Rb2NaCuF6 in Fm-3m was studied in PBEsol+DMFT, where its largest lasting moment of a d shell in the paramagnet equals 1.801 μB and its largest instantaneous moment of a d shell equals 1.847 μB.
the (001) Co<sub>2</sub>InY surface in Pmma (14.1-Å-thick slab) was studied in GGA-PBEsol, where its surface energy equals 0.91 J/m².